Simulation summary

Ge (Fd-3m) with Be on 3.12% of the Ge sites (1.4×10²¹ cm⁻³) (periodic array of neutral dopants, at the undoped r2SCAN lattice, no spin-orbit coupling, conduction band edge taken at L) was studied in LAK on r²SCAN geometries (remark: not checked against measurements), where its doped-to-undoped band velocity ratio at the Fermi surface, corrected for supercell band folding equals 0.99, its unfolded-band spectral weight at kF equals 87 %, its fraction of the band's weight on beryllium at the Fermi surface equals 2.9 % and its wavefunction weight of the undoped band on the replaced atom at kF equals 3.1 %.
the gas-phase ligand exchange Ti(N(CH3)2)2Cl2 + Si2H6 → TiH(N(CH3)2)Cl2 + CH3N(CH3)SiH2SiH3 was studied in PW6B95-D3(BJ)//ωB97X-D3(BJ) (remark: not checked against measurements), where its enthalpy of reaction at 298 K equals 89.5 kJ mol⁻¹.
Bi on Zn's site in zinc-blende ZnSe (F-43m) was studied in DD-RSH-CAM, where its nearest-neighbour distance dNN of Bi (neighbour: Se), charge +2 equals 2.69 Å, its displacement of Bi from the lattice site in charge state +2 equals 0.03 Å, its nearest-neighbour distance dNN of Bi (neighbour: Se), charge +1 equals 2.74 Å, its displacement of Bi from the lattice site in charge state +1 equals 0.14 Å, its nearest-neighbour distance dNN of Bi (neighbour: Se), charge 0 equals 2.74 Å and its displacement of Bi from the lattice site in charge state 0 equals 0.88 Å.
Within HSE06-D3(BJ)//r²SCAN+rVV10 with a CCSD(T) cluster correction, the reaction N-SiH2(NHtBu)* + NH2 → N-SiH(NHtBu)* + NH3 (hydrogen abstraction by a radical; following N-H* + SiH2(NHtBu)2 → N-SiH2(NHtBu)* + tBuNH2; the grafted Si is bonded to one NH of the surface) on β-Si3N4(0001) surface with 6.0 NH2/nm² and 6.0 NH/nm² (1.50 nm² surface cell) (remark: not checked against measurements) is found to have an activation energy Ea measured from the adsorbed state of 0.25 eV, a transition-state energy relative to the separated reactants of 0.03 eV, an Ea,rev (from adsorbed products) of 1.01 eV and an overall barrier for reaction and desorption, taken as the largest uphill energy difference from any earlier to any later state of 0.27 eV.
Within r²SCAN, a Zn atom (bonded to 4 O; 3.53 Å from the defect) at an O vacancy holding two H (charge 0; as two H on metals; the missing O was bonded to 2 In and 2 Zn; nearest metals Zn at 2.1 Å, Zn at 2.1 Å, In at 2.2 Å, In at 2.8 Å and Zn at 3.2 Å) in amorphous ternary oxide containing indium and zinc in a mole ratio of 1 to 5 (remark: not checked against measurements; a learned potential made the glass; with the core hole its sign may differ) is found to have an initial-state chemical shift of the Zn 1s binding energy from its mean in the defect-free film of 0.16 eV and an initial-state chemical shift of the Zn 1s XPS binding energy from the same atom's defect-free value of -0.03 eV.
Within rev-vdW-DF2, solid Dy(C10H10F7O2)3(bipy) (C10H10F7O2 has SMILES CC(C)(C)C(=O)C=C([O-])C(F)(F)C(F)(F)C(F)(F)F) (molecular crystal, space group P21/c, 4 formula units per primitive cell) is found to have an average dysprosium–oxygen bond length of 2.320 Å, an average dysprosium–nitrogen bond length of 2.528 Å, a shortest intermolecular fluorine–carbon contact distance of 3.00 Å, a minimum intermolecular H–H distance of 2.17 Å and a shortest intermolecular fluorine–hydrogen contact distance of 2.46 Å.
Ge on Al's site next to S on N's site in wurtzite AlN (P63mc) (charge +1, spin 1/2, about Cs symmetry, nucleus: S with 3 Al at 2.23 to 2.27 Å and 1 Ge at 2.34 Å, part of the defect, 2.34 Å from the atom with the most spin) was studied in PBEsol on HSE06 geometries (remark: this charge is never the stable one), where its ³³S nuclear quadrupole coupling constant equals -6.31 MHz and its spin density integrated over the atom's Voronoi cell equals -0.004 electrons.
hexafluorobutadiene adsorbed on Si0.5Ge0.5(100)-(2×1), with one Cl on each dimer atom (intact molecule, surface coverage 0.82 nm^-2) was studied in ωB97M-V//r²SCAN+rVV10 (remark: not checked against measurements; one random arrangement of the alloy), where its adsorbate binding energy Eb (more negative = stronger binding) equals -0.34 eV.
Within r²SCAN, Pd_Ge at the 30° Shockley partial in germanium (Ge) (Fd-3m) (Burgers vector 1/6⟨112⟩, line along ⟨110⟩, glide plane (111), core structure: glide set, with its core atoms paired along the line, one defect per 16.1 Å of line) (remark: this method missed its lab check in Si) is found to have a segregation energy from the bulk (charge state 0) to the dislocation core (charge state -1), Fermi level at mid-gap, sign chosen so that positive means attraction of 1.01 eV, a defect–dislocation binding energy for q = 0, positive for attraction of 1.02 eV and a defect–dislocation binding energy for q = -1, positive for attraction of 1.15 eV.
Within transition-state theory with Eckart tunneling on ωB97M-V//ωB97X-D3(BJ), gas-phase HF activation by Rh(CH2CHCH2)(CO) through oxidative addition to yield RhH(CH2CHCH2)F(CO) (remark: this method missed its lab check on rates; may be far slower at low pressure) is found to have a log10 of the bimolecular rate constant in cm³/(molecule·s) at 100 °C (high-pressure limit) of -18.5, a log10 of the bimolecular rate constant in cm³/(molecule·s) at 200 °C (high-pressure limit) of -17.4, a log10 of the bimolecular rate constant in cm³/(molecule·s) at 300 °C (high-pressure limit) of -16.6 and a log10 of the bimolecular rate constant in cm³/(molecule·s) at 400 °C (high-pressure limit) of -16.1.
A suspended (101)-oriented film, 1.65 nm in thickness, of diplatinum silicide (Pt2Si) (I4/mmm) (atomic layers: 15, termination: Pt on Si (both surfaces), as-cut outer layer spacing: 0.82 Å) was studied in PBEsol + non-self-consistent spin-orbit coupling on rescaled r²SCAN geometries, where its N(EF) equals 0.321 states/(eV atom).
The reaction Ga(C2H5)3(g) → Ga(C2H5)2* + C2H5* (dissociative adsorption; Ga(C2H5)2 goes to the N atom and C2H5 to the In atom) at two bonded surface atoms (bare In and bare N) on unpassivated clean InN(10-10) surface (surface cell area 1.61 nm²) was studied in r²SCAN+rVV10, where its QTAIM (Bader) charge of the reacting In atom at the transition state equals 1.56 e, its QTAIM (Bader) charge of the reacting N atom at the transition state equals -1.56 e, its QTAIM (Bader) charge of the reacting Ga atom at the transition state equals 1.36 e and its QTAIM (Bader) charge of the reacting C atom at the transition state equals -0.42 e.
Within r²SCAN+rVV10, the band of the bend of OH bonded to Si (mixed with the Si-O stretch of OH bonded to Si; motion of the slab's own bonds; 3 modes per cell) at the reacting site after the step O-SiMe3* + HfCl4 → O-HfCl3* + SiMe3Cl (earlier: SiMe3(NMe2) binds at O-H and loses NMe2 as HNMe2) on α-cristobalite SiO2(101) with 4.9 single silanols per nm² (1.6 nm² cell) (remark: the product may have lower forms; less sure, as it couples to atoms that were held) is found to have a fraction of the band's vibrational character from the assigned motion of 62 %.
the decomposition of surface-bound SiH2Br2 to surface-bound SiH2Br and bromine adatom on Mo(111) was studied in harmonic transition-state theory on RPBE//rev-vdW-DF2 (remark: it probably has a faster way to split; the saddle is mainly another motion than the bond's breaking; further bonds break past the saddle), where its lg(k_fwd/s⁻¹) at 200 °C equals 12.3, its lg(k_fwd/s⁻¹) at 300 °C equals 12.4, its lg(k_fwd/s⁻¹) at 400 °C equals 12.4, its log₁₀(k_−1/s⁻¹), reverse step, per site with θ = 1 for each reacting adsorbate, T = 300 °C equals -12.4 and its log₁₀ of the surface reaction probability per collision from the gas phase at 300 °C equals -4.6.
An ordered monolayer of the amine C4H11N (R-NH2 → RNH2*, R = butyl) on adsorbate-free wurtzite-structure ZnO(10-10) (3.98 molecules/nm², 2 per cell) was studied in BEEF-vdW on rev-vdW-DF2 geometries (remark: this kind of calculation missed its lab check; such changes were mostly too negative), where its work function shift relative to the uncoated surface, from the vacuum potential step in the absence of band bending equals -2.43 eV.
Within r²SCAN+rVV10, an O vacancy near the interface of amorphous SiO2 on single-layer MoS2 (layer: amorphous SiO2, distance from interface 2: 6.5 Å, bonded atoms: 2 Si) (remark: one site in one model; a metastable level in HSE06; a nearby site is lower; a lower state of another sort isn't counted; includes a wider rearrangement of the stack; not converged with the cell's size; the same calculation in HSE06 missed its lab check) is found to have a (+2/+1) charge transition level above the VBM of monolayer MoS2 of 0.47 eV.
interstitial-type O defect near the boundary of non-crystalline ZrO2 on non-crystalline Al2O3 (on the a-Al2O3 side, 5.1 Å from interface 2, bonds: 2 O at charge +2, 3 Al at charge -2) was studied in HSE (remark: one site in one model; its depth differs with its charge), where its net magnetic moment (spin only) in charge state +2 equals 0.00 Bohr magnetons, its closest-neighbor bond length of the O atom, to another O, charge state +2 equals 1.402 Å and its q_IAO(O), charge state +2 equals 0.02 e.
An O atom (bonded to 4 In; 2.83 Å from the defect) at an O vacancy holding one H (charge +1; as H on metal; the missing O was bonded to 4 In; nearest metals In at 2.1 Å, In at 2.1 Å, In at 2.4 Å, In at 2.5 Å and In at 3.5 Å) in amorphous form of In2O3 was studied in r²SCAN (remark: not checked against measurements; a learned potential made the glass; without the cell's charged background, about 0.2 eV higher per unit of positive charge; with the core hole its sign may differ), where its initial-state chemical shift of the O 1s binding energy from its mean in the defect-free film equals -0.13 eV and its initial-state chemical shift of the O 1s XPS binding energy from the same atom's defect-free value equals 0.09 eV.
Within r²SCAN, Sn substituting for Ru at the Σ5 (310)[001] symmetric tilt grain boundary in RuAl with the CsCl structure (solute on the Ru site 1.7 Å away from the interface plane, boundary area of 0.84 nm² per solute atom) (remark: not checked against measurements) is found to have an E_seg relative to a substitutional site in bulk RuAl (negative if bound) of 0.38 eV.
Within r²SCAN, the (0001) twin boundary in WC-type TaN (uniaxially strained along the GB normal at 0 K with no lateral relaxation, 16-site bicrystal, minimum width 2.9 Å, GB spacing 11 Å, kinetic-energy cutoff 520 eV, strain from the length of the clean bicrystal) is found to have a distance between the N-Ta neighbours that the load stretches most (at the highest stress) of 2.51 Å, a largest inscribed-sphere radius at maximum stress, to the nearest nucleus of 1.9 Å and a maximum lateral displacement between neighbouring atoms at peak stress of 0.0 Å.
An ordered monolayer of the thiol C6HF5S (R-SH → RS* + H*, R = pentafluorophenyl, H* on a surface anion) on pristine m-HfO2(001) (2.53 molecules/nm², 2 per cell) was studied in optB88-vdW on rev-vdW-DF2 geometries (remark: not checked against measurements; the surface may rebuild to a lower form; includes a rearrangement of the surface), where its grafting energy per molecule from the vapour onto the ungrafted surface (favourable when negative) equals -2.13 eV.
the reaction (Cp)* → cyclo[CCHCHCHCH]* + H* on Al-terminated D023-ZrAl3(110) was studied in rev-vdW-DF2 (remark: this method missed its lab check), where its activation barrier relative to the adsorbed reactant equals 1.22 eV.
A substitutional Ta dopant in hafnium (Hf) (P6_3/mmc) was studied in r²SCAN (remark: not checked against measurements), where its solution energy of Ta relative to bulk Ta equals 0.62 eV.
An O atom (bonded to 1 In, 1 Ga and 1 Zn; 3.43 Å from the defect) at interstitial H (charge +1; as a hydroxyl; nearest metals In at 2.5 Å, In at 2.7 Å, In at 2.8 Å, Zn at 2.9 Å and Zn at 3.1 Å) in amorphous oxide with a metal composition of In:Ga:Zn = 2:1:3 was studied in HSE06 on r²SCAN geometries (remark: such values missed their lab check; a learned potential made the glass), where its ¹⁷O quadrupolar coupling constant C_Q equals 4.76 MHz.
Within r²SCAN+rVV10, the band of the antisymmetric C-H stretch of CH3 bonded to Si (6 modes per cell) at the reacting site after the step O-H* + SiMe3(NMe2) → O-SiMe3* + HNMe2 on hydroxylated bixbyite Y2O3(111) slab carrying 3.1 bridge-bonded OH per nm² (1.9 nm² supercell) (remark: such values missed their lab check in r2SCAN+rVV10; the product may have lower forms) is found to have an intensity-weighted ⟨ν̃_harm⟩ of 3066 cm^-1, a band position with Morse anharmonic correction of 2936 cm^-1 and a harmonic vibrational frequency upon H-to-D isotopic substitution of 2267 cm^-1.
Within r²SCAN on HSE06 geometries, a substitutional Ag dopant in diamond (carbon) (charge 0, spin 3/2, about Td symmetry, nucleus: C with 4 C at 1.52 to 1.55 Å, 3.93 Å from the atom with the most spin, mean of 12 alike) (remark: in a test radical the isotropic part was over 25% off the all-electron value) is found to have a ¹³C Fermi contact term a of 12.7 MHz and a ¹³C anisotropic hyperfine parameter b (A∥ = a + 2b) of 1.53 MHz.
Within optB88-vdW//rev-vdW-DF2, the reaction SiH3N(CH3)2* → N(CH3)2* + SiH3* on Ni/Si-terminated NiSi(111) precovered with 3.5 N(CH3)2 per nm² (1.16 nm² cell) (remark: the same calculation in rev-vdW-DF2 missed its lab check on clean surfaces' barriers; an adsorbed state may be short-lived; the barrier may be far too high, as the path may not begin at the reactant's lowest pose; the layer rearranges into a higher form than its reference, and a lower one may exist; getting through the layer probably has a higher barrier) is found to have an activation barrier relative to the adsorbed reactant of 1.00 eV.
Ga-site Na in ordered Ga0.25Al0.75P (P-43m) (ordered structure, atoms exchanged with the bulk elements) was studied in rev-vdW-DF2 with HSE06 band edges (remark: not checked against measurements), where its E_form (EF at midgap) equals 2.66 eV and its thermodynamically stable charge state at EF = E_VBM + Eg/2 equals -2 e.
TaI5(ads) → TaI4(ads) + I(ads) on Si-terminated TaSi2(10-12), N(CH3)2-precovered at 3.9 nm⁻² (1.53 nm² surface supercell) was studied in r²SCAN+rVV10//rev-vdW-DF2 (remark: the same calculation in rev-vdW-DF2 missed its lab check on clean surfaces' barriers; an adsorbed state may be short-lived; it may split as it lands; the surface itself rearranges), where its activation barrier relative to the adsorbed reactant equals 0.26 eV.
the second transition state of water-phase Si-N scission in the silicon nitride model Si(NHSiH3)F2-NHSiH3 by a HF2⁻/NH4⁺ etchant (3 further explicit waters, etchant at 1 mol/L, its parts already together, associative path; at this point: 2 H transfers) was studied in B3LYP-D4/C-PCM, where its silicon–nitrogen separation along the bond to the leaving group equals 1.716 Å and its imaginary frequency (absolute value) equals 1086 cm^-1.
Within LC-ωPBE-D3(BJ)/SMD//B3LYP-D4, the aqueous cleavage of the Si-N bond of SiF3-NHSiH3 (a cluster model of silicon nitride) by H3PO4 (no further explicit waters, etchant at 1 mol/L, associative path) (remark: this method missed its lab check; the change with temperature is unreliable; ωB97M-V's Si-N barriers are far below those from measured etch rates) is found to have a log10 of the pseudo-first-order Eyring rate constant per bond in s⁻¹ at 80 °C and 1 mol/L etchant of 6.8 and a log10 of the pseudo-first-order Eyring rate constant per bond in s⁻¹ at 160 °C and 1 mol/L etchant of 6.6.
Ta on Ti's site in rutile TiO2 (P42/mnm) (charge 0, spin 1/2, about C2v symmetry, nucleus: O with 3 Ti at 1.86 to 2.03 Å, 2.03 Å from the atom with the most spin, mean of 2 alike, the higher in isotropic coupling's size of 2 such) was studied in PBEsol on HSE06 geometries (remark: the defect's images may have set the spin's place; the sign means little, as η is near 1), where its ¹⁷O quadrupole coupling constant equals 0.89 MHz.